We ran r2SCAN+rVV10 on a short-circuited metal/ferroelectric/metal stack of wurtzite Al0.67Sc0.33N (0001) on Pt(111), topped by Pd(111) (8 cation planes thick, ordered alloy with zigzag chains of the rarer cation, fcc Pt and fcc Pd strained to fit the film, abrupt single-domain model, polarized toward the top interface, at the interface that the polarization points toward) (remark: not checked against measurements) and found that its 2D density of Al(film)···Pd(electrode) close contacts is 14.5 per nm², its shortest Al(film)–Pd(electrode) distance is 2.50 angstrom, its average Al(film)–Pd(electrode) bond length is 2.65 angstrom, its 2D density of Sc(film)···Pd(electrode) close contacts is 14.5 per nm², its shortest Sc(film)–Pd(electrode) distance is 2.53 angstrom and its average Sc(film)–Pd(electrode) bond length is 3.09 angstrom.